Simulation summary

bare TiO$_2$ anatase (101) surface, F atom (bonded to Si, and to Ti of the surface; one of 2 alike) of intact adsorbed SiF4, coverage 0.86 per nm² | PBEsol ΔSCF on r2SCAN+rVV10 geometries (remark: its lab check passed, but had no case like this; at best metastable, as a reacted form is lower) | F 1s BE (vs. E$_{vac}$ of the adsorbate-free surface, one-point calibration to experiment): 691.25 eV
Ni2Si (Pnma), Cl trapped at a vacancy of Ni, the lowest of the inequivalent Ni sites | RPBE on rescaled r2SCAN geometries (remark: not checked against measurements; the small cell strains the interstitial, raising its energy; includes the vacancy's move to another kind of site) | log10 of the vacancy concentration per host atom required to trap 50% of the Cl at 100 °C: -27.3 | log10 of the vacancy concentration per host atom required to trap 50% of the Cl at 400 °C: -15.5 | log10 of the vacancy concentration per host atom required to trap 50% of the Cl at 800 °C: -10.0